crystal  space group  system  method  result
GeSiO4  Cmmm  1.5 GPa  GGA-PBEsol  lattice constant a 6.049 Å; lattice constant b 6.114 Å; lattice constant c 2.782 Å; density 5.317 g/cm³; mean distance to the nearest neighbour 1.806 Å; shortest distance from Si to its first shell of neighbours 1.794 Å
Ti3CN2  P-3m1  biaxial ε∥ = +1%, (0001) plane  GGA-PBE  lattice constant a 3.054 Å; lattice constant c 7.363 Å; density 5.125 g/cm³; mean distance to the nearest neighbour 2.137 Å; shortest distance from C to its first shell of neighbours 2.142 Å; longest distance from C to its first shell of neighbours 2.142 Å